Simulation summary

Compound  Space group  System  Theory  Remark  Result
LiAg₃Cl₄  I4̄2m  -  LDA  -  calculated maximum gap around the Fermi energy 1.597 eV; calculated energy gap between occupied and unoccupied states 1.597 eV
BiSb₃SeTe₅  Cm  nanosheet, 1 layer thick  rev-vdW-DF2  doubtful  ionization potential 5.23 eV
Ca₃NTe  Pm3̄m  -  GGA-PBEsol  -  DOS within ~0.4 eV of EF 0.467 states/eV per atom
Ti₄AuZnC₂ (112̄0) surface  P6̄m2  4.5 Å thin film  r2SCAN+SOC  -  calculated E_gap 0.00 eV
PdNi₅  P6̄2m  -  PBEsol+SOC  -  DOS within ~0.2 eV of EF 1.968 states/eV per atom; maximum local spin moment 0.675 μ_B; maximum magnitude of the site-projected orbital moment 0.057 μ_B
NbRh2Pt  P4/mmm  neutral Rh-on-Nb antisite, 32-atom cell, from the pure elements  r²SCAN  -  defect formation enthalpy ΔHf 2.96 eV
Ag₃NO₃Se  R3c  Bi atom occupying a Se lattice site, 1 in every 4 substituted  BLYP  doubtful  net spin magnetisation per cell 0.075 μ_B; maximum local spin moment 0.009 μ_B
Zr2S3  R-3  -  r²SCAN  -  volume per atom 21.1 Å3/atom